At the transition-state theory on optB88-vdW//r2SCAN+rVV10 (no better than guessing on published processes) level, the initial uptake of tricarbonyl(2,3-dimethylbutadiene)ruthenium after the inhibitor butanal (100 Pa; a layer with a one-molecule gap in each cell wherever it stays) on bare Ru(0001) versus methylated amorphous SiO2 (a model of SiOCH), with 2.8 Si-CH3 and 1.4 OH per nm² (precursor at 10 Pa) (remark: r2SCAN+rVV10 missed its lab check on sticking probabilities; first steps on ideal surfaces, not a film's selectivity; one patch of a glass that a learned potential made; the limits are for a further step that takes 1 s or no time; the slab may have a lower form; this approach missed its lab check on selectivity; uptake on Ru(0001) may be too high; uptake on SiOCH may be too low) shows a lower bound on log10 of the ratio of uptake rates, Ru(0001) to SiOCH, at 250 °C of 9.7, a lower bound on log10 of the ratio of uptake rates, Ru(0001) to SiOCH, at 350 °C of 9.0, a maximum log10 ratio of uptake rates, Ru(0001) over SiOCH, at 250 °C (upper bound) of 11.5 and a maximum log10 ratio of uptake rates, Ru(0001) over SiOCH, at 350 °C (upper bound) of 11.5.